Simulation summary

r2SCAN gives an O atom (bonded to 2 In and 1 Zn; 3.46 Å from the defect) at an O vacancy holding two H (charge +2; as one H on metal and a hydroxyl; the missing O was bonded to 3 In and 1 Zn; nearest metals Zn at 1.7 Å, In at 2.0 Å, In at 2.6 Å, In at 3.0 Å and In at 3.6 Å) in non-crystalline In-Zn oxide of metal composition In:Zn = 1:3 (remark: such values missed their lab check; a learned potential made the glass) a C_Q(¹⁷O) of 4.65 MHz and a ηQ of 0.19.

HSE06 on r²SCAN geometries predicts that an O atom (bonded to 1 In and 3 Zn; 3.59 Å from the defect) at an O vacancy (charge +2; the missing O was bonded to 1 In, 1 Ga and 1 Zn; nearest metals Zn at 2.7 Å, Zn at 2.7 Å, Ga at 2.8 Å, In at 3.1 Å and Ga at 3.6 Å) in a-InGaZnO (In:Ga:Zn = 2:1:2) (remark: such values missed their lab check; a learned potential made the glass; includes a lasting rearrangement of the glass) has a C_Q(¹⁷O) of -2.14 MHz.

HSE06 on r²SCAN geometries gives an O atom (neighbours In at 2.11 Å (which has 6 O), In at 2.11 Å (6 O), In at 2.18 Å (6 O), In at 2.50 Å (5 O); 2.36 Å from the defect) at interstitial H (charge -1; as H on metal; nearest metals In at 1.8 Å, In at 2.3 Å, Ga at 2.4 Å, Ga at 2.6 Å and Ga at 2.9 Å) in non-crystalline In-Ga oxide of metal composition In:Ga = 3:1 (remark: such values missed their lab check; a learned potential made the glass; it may ionize in a larger cell; usually not the lowest form at this charge) a C_Q(¹⁷O) of 3.81 MHz and a ηQ of 0.86.

LAK on r²SCAN geometries predicts that an O atom (bonded to 2 In, 1 Ga and 1 Zn; 3.22 Å from the defect) at an O vacancy holding two H (charge +2; as one H on metal and a hydroxyl; the missing O was bonded to 3 In and 1 Zn; nearest metals In at 2.1 Å, In at 2.2 Å, Zn at 2.7 Å, In at 2.7 Å and Zn at 2.9 Å) in a-InGaZnO (In:Ga:Zn = 3:1:1) (remark: such values missed their lab check; a learned potential made the glass) has a C_Q(¹⁷O) of -1.99 MHz.

r²SCAN with semicore states predicts that an O atom (bonded to 2 In and 2 Zn at 1.93 to 2.26 Å) in non-crystalline In-Zn oxide of metal composition In:Zn = 5:1 (undefected host, quenched structure no. 7) (remark: such values missed their lab check; a learned potential made the glass) has a C_Q(¹⁷O) of -1.63 MHz.

LAK on r²SCAN geometries predicts that an O atom (bonded to 1 In, 1 Ga and 1 Zn; 1.64 Å from the defect) at an O vacancy holding two H (charge +2; as one H on metal and a hydroxyl; the missing O was bonded to 1 In, 1 Ga and 1 Zn; nearest metals Zn at 1.9 Å, Ga at 2.1 Å, In at 2.9 Å, Ga at 3.3 Å and Ga at 3.3 Å) in amorphous In-Ga-Zn oxide (In:Ga:Zn = 1:2:1) (remark: such values missed their lab check; a learned potential made the glass) has a C_Q(¹⁷O) of -3.87 MHz.

LAK on r²SCAN geometries predicts that an O atom (bonded to 4 Zn; 3.11 Å from the defect) at interstitial H (charge -1; as a hydroxyl; nearest metals Zn at 2.3 Å, Zn at 2.4 Å, Zn at 2.5 Å, In at 2.9 Å and Zn at 2.9 Å) in amorphous In-Ga-Zn oxide (In:Ga:Zn = 5:1:6) (remark: such values missed their lab check; a learned potential made the glass; it may ionize in a larger cell; metals trap two of the electrons, and in HSE06 such forms are almost never as stable as charge +1; includes a lasting rearrangement of the glass) has a C_Q(¹⁷O) of -1.38 MHz.

LAK on r²SCAN geometries gives an O atom (bonded to 4 In; 3.25 Å from the defect) at interstitial H (charge -1; as H on metal; nearest metals In at 1.8 Å, In at 2.0 Å, Zn at 2.9 Å, Zn at 3.1 Å and In at 3.4 Å) in non-crystalline In-Zn oxide of metal composition In:Zn = 2:1 (remark: such values missed their lab check; a learned potential made the glass; usually not the lowest form at this charge; the sign means little, as η is near 1) a C_Q(¹⁷O) of -2.16 MHz.